TiMoW₄PtAl (#6) by r2SCAN meta-GGA -> D_calc 14.73 g/cm^3, average nearest-neighbor distance 2.540 Å, lattice constant a 4.968 Å, cell parameter along the b axis 5.028 Å, lattice parameter c 4.971 Å, angle between the a and c axes of the conventional cell 90.10 degrees
Cs₂AgPbBr₃Cl₃ (#42) by DFT (PBEsol) -> D_calc 4.799 g/cm^3, average nearest-neighbor distance 2.877 Å, lattice constant a 10.62 Å, cell parameter along the b axis 11.11 Å, lattice parameter c 10.88 Å, average bond length from Cl to its 2 closest atoms 2.657 Å
Ca₂Fe₂P₂CN (#74) by r2SCAN meta-GGA -> D_calc 4.144 g/cm^3, average nearest-neighbor distance 2.013 Å, lattice constant a 5.111 Å, cell parameter along the b axis 5.112 Å, lattice parameter c 17.17 Å, average distance from N to the nearest atom 1.630 Å
Ti3Fe5RuSi3 (Imm2) by r2SCAN meta-GGA -> D_calc 7.243 g/cm^3, average nearest-neighbor distance 2.436 Å, lattice constant a 4.034 Å, cell parameter along the b axis 12.10 Å, lattice parameter c 5.712 Å, average bond length from Fe to its 8 closest atoms 2.465 Å
Mg₂Sc₂Pd₃Pt₉ (#139) by r2SCAN meta-GGA -> D_calc 14.87 g/cm^3, average nearest-neighbor distance 2.784 Å, lattice constant a 5.582 Å, lattice parameter c 15.87 Å, average bond length from Pd to its 12 closest atoms 2.794 Å, average bond length from Pt to its 12 closest atoms 2.796 Å
Ba₄Mg₄AlGa₃ (#107) by r2SCAN meta-GGA -> D_calc 3.938 g/cm^3, average nearest-neighbor distance 3.108 Å, lattice constant a 6.780 Å, lattice parameter c 16.19 Å, average bond length from Ga to its 4 closest atoms 2.880 Å, average bond length from Al to its 4 closest atoms 2.915 Å
Sr₄CuPd₃ (#6) by DFT (PBEsol) -> D_calc 4.793 g/cm^3, average nearest-neighbor distance 2.810 Å, lattice constant a 7.642 Å, cell parameter along the b axis 4.388 Å, lattice parameter c 7.993 Å, angle between the a and c axes of the conventional cell 108.6 degrees
ZrTi5Co4Si6 (Amm2) by r2SCAN meta-GGA -> D_calc 5.544 g/cm^3, average nearest-neighbor distance 2.379 Å, lattice constant a 12.33 Å, cell parameter along the b axis 3.663 Å, lattice parameter c 9.748 Å, average bond length from Zr to its 15 closest atoms 2.990 Å
LaCe₅CoSn₂ (#38) by DFT (PBEsol) -> D_calc 8.301 g/cm^3, average nearest-neighbor distance 2.955 Å, lattice constant a 3.523 Å, cell parameter along the b axis 14.66 Å, lattice parameter c 8.800 Å, average bond length from La to its 2 closest atoms 2.870 Å
Lu₂Sc₂Cu₄O₄SeS₃ (#107) by r2SCAN meta-GGA -> D_calc 6.696 g/cm^3, average nearest-neighbor distance 2.249 Å, lattice constant a 5.250 Å, lattice parameter c 16.79 Å, average bond length from Se to its 4 closest atoms 2.528 Å, average bond length from S to its 4 closest atoms 2.382 Å
LaY₃AgAu (#139) by DFT (PBEsol) -> D_calc 7.555 g/cm^3, average nearest-neighbor distance 3.149 Å, lattice constant a 5.044 Å, lattice parameter c 24.55 Å, average bond length from Ag to its 8 closest atoms 3.080 Å, average bond length from Au to its 8 closest atoms 3.080 Å
VIr2TeSe5 (Cm) by r2SCAN meta-GGA -> D_calc 8.393 g/cm^3, average nearest-neighbor distance 2.499 Å, lattice constant a 18.80 Å, cell parameter along the b axis 3.812 Å, lattice parameter c 5.290 Å, angle between the a and c axes of the conventional cell 91.51 degrees